compound & symmetry & system & method & remark & ⁷⁵As nuclear quadrupole coupling constant [MHz] & N↑ − N↓ in the atom's Voronoi cell [electrons] \\
\hline
zinc-blende GaAs & F-43m & W on Ga's site, charge 0, spin 1/2, about D2d symmetry, nucleus: As with 4 Ga at 2.45 to 2.46 Å, 4.71 Å from the atom with the most spin, mean of 8 alike & DD-PBE0 on HSE06 geometries & the ground state is unsure & -2.83 & 0.004 \\